DFT results

GaRhLi₂(110) in #216, 8.4 Å film
functional: DFT-PBE
electron work function: 3.64 eV

TiZrSr₂O₆ in #87
functional: DFT-PBEsol
computed E_gap: 2.71 eV

GST124 in #160, freestanding sheet, 1 layer
functional: r2SCAN+rVV10
remark: doubtful
EA: 4.16 eV

SnGeO₄ in #109
functional: DFT-PBEsol
computed E_gap: 1.04 eV